DFT results

| crystal | case | functional | remark | intensity-weighted band center in the harmonic approximation [1/cm] |
|---|---|---|---|---|
| α-cristobalite SiO$_{2}$(101) surface with 4.9 single silanol groups per nm² | band of the rock of CH3 bonded to Si (the highest in wavenumber of 3 such; 3 modes per cell) at the reacting site before the step O-SiMe3* + MgCp2 → O-Mg(C5H5)* + Si(C5H5)Me3 (earlier: SiMe3(NMe2) binds at O-H and loses NMe2 as HNMe2), 1.6 nm² cell | GGA-PBEsol | such values missed their lab check in r2SCAN+rVV10 | 831 |